First-principles data

Hf1 I2 N2 Zr1 in R3m, neutral copper interstitial, 24 atoms per supercell
functional: DFT (PBEsol)
remark: doubtful
net spin moment of the cell: 0.000 μB
largest spin moment on one atom: 0.000 μB

ordered Mg0.375Zn0.625O in Amm2, nickel replacing zinc (site 1 of 3), 10% Ni doping
functional: DFT-LDA
net spin moment of the cell: 2.066 μB
largest spin moment on one atom: 1.482 μB

ordered Zn0.5Cd0.5Se in R3m, neutral zinc vacancy, 28 atoms per supercell
functional: DFT (PBEsol)
remark: doubtful
net spin moment of the cell: 0.255 μB
largest spin moment on one atom: 0.025 μB

ordered Sc0.625Al0.375N in P-6m2, carbon replacing nitrogen (site 1 of 5), 12.5% C doping
functional: r2SCAN meta-GGA
net spin moment of the cell: 1 μB
largest spin moment on one atom: 0.356 μB

Hf1 O4 Sn1 in Pmma, nitrogen replacing oxygen (next to 1 Hf and 1 Sn), 12.5% N doping
functional: r2SCAN meta-GGA
net spin moment of the cell: 1 μB
largest spin moment on one atom: 0.678 μB

Mn1 Sc2 Se4 in I4_1/amd, chromium replacing manganese, 1/4 substitution
functional: DFT (PBE)
net spin moment of the cell: 19 μB
largest spin moment on one atom: 4.222 μB

Y2TeO6 in R-3, neutral H interstitial, 36-atom cell
functional: DFT (PBEsol)
net spin moment of the cell: 1 μB
largest spin moment on one atom: 0.219 μB

Al2 Co1 Cu1 in P4/mmm, neutral copper on the cobalt site, 32 atoms per supercell
functional: DFT (PBE)
remark: doubtful
net spin moment of the cell: 1.884 μB

SnGe5N8 in R-3m, Ga substituting for Ge (4-fold site), 10% Ga
functional: PBEsol+D3(BJ)
net spin moment of the cell: 0.976 μB
largest spin moment on one atom: 0.045 μB

Al5 As3 P1 Sb1 in R3m, neutral aluminum vacancy (next to 4 As), 40 atoms per supercell
functional: LAK
remark: doubtful: the moment doesn't fit the electron count, so bands are partly filled on this k-mesh
net spin moment of the cell: 1.222 μB
largest spin moment on one atom: 0.285 μB

K2Be2AsP in P-6m2, Te substituting for As, 1 in 4
functional: DFT-LDA
remark: doubtful
net spin moment of the cell: 0.007 μB
largest spin moment on one atom: 0.001 μB

Ge3N4 in P31c, neutral N vacancy (site 1 of 4), 28-atom cell
functional: DFT-LDA
remark: doubtful
net spin moment of the cell: 0.000 μB
largest spin moment on one atom: 0.000 μB

Al2 N1 P1 in P3m1, neutral aluminum vacancy (4-fold site), 36 atoms per supercell
functional: DFT-LDA
remark: doubtful: the moment doesn't fit the electron count, so bands are partly filled on this k-mesh
net spin moment of the cell: 0.847 μB
largest spin moment on one atom: 0.079 μB

C5 Ge1 Si5 Sn1 in R3, phosphorus replacing silicon (site 2 of 3), 1/10 substitution
functional: mBJ
remark: doubtful
net spin moment of the cell: 0.011 μB
largest spin moment on one atom: 0.002 μB

wolframite-type manganese molybdate, tungsten replacing molybdenum, 1/4 substitution
functional: PBEsol+U
net spin moment of the cell: 0.000 μB
largest spin moment on one atom: 4.398 μB

Sc2InAl2N5 in Cm, neutral N vacancy (next to 2 Al, 2 In and 2 Sc), 30-atom cell
functional: r2SCAN meta-GGA
remark: doubtful: the moment doesn't fit the electron count, so bands are partly filled on this k-mesh
net spin moment of the cell: 0.625 μB
largest spin moment on one atom: 0.049 μB

S (sulphur) in P3_121, substitutional bismuth, 1/27 substitution
functional: r2SCAN+D4
net spin moment of the cell: 1 μB
largest spin moment on one atom: 0.394 μB

Na2TaNbO6 in R3, Hf substituting for Ta, 1 in 4
functional: vdW-DF-cx
net spin moment of the cell: 1 μB
largest spin moment on one atom: 0.112 μB

ordered Sc0.5Ga0.5N in R-3m, neutral scandium vacancy, 28 atoms per supercell
functional: SCAN
remark: doubtful: the moment doesn't fit the electron count, so bands are partly filled on this k-mesh
net spin moment of the cell: 2.479 μB
largest spin moment on one atom: 0.228 μB

magnesite (magnesium carbonate) in R-3c, boron replacing carbon, 25% B doping
functional: AM05
net spin moment of the cell: 1 μB
largest spin moment on one atom: 0.298 μB

MgCl2 (magnesium dichloride) in P4_2/mnm, tellurium replacing chlorine, (001)-oriented, in-plane biaxial strain of -1%, 1 of 16 sites doped
functional: DFT (PBE)
net spin moment of the cell: 1 μB
largest spin moment on one atom: 0.457 μB

Ag3 Br2 Cl1 in P-3m1, mercury replacing silver (next to 3 Br and 3 Cl), 1/12 substitution
functional: HSEsol
remark: doubtful
net spin moment of the cell: 0.500 μB
largest spin moment on one atom: 0.207 μB

YAl3O6 in C2/m, neutral Al vacancy (6-fold site), 30-atom cell
functional: DFT (PBEsol)
net spin moment of the cell: 3 μB
largest spin moment on one atom: 0.250 μB

F3 Mg3 N1 in Pm-3m, neutral nitrogen self-interstitial, 28 atoms per supercell
functional: PBE+D3(BJ)
net spin moment of the cell: 1 μB
largest spin moment on one atom: 0.487 μB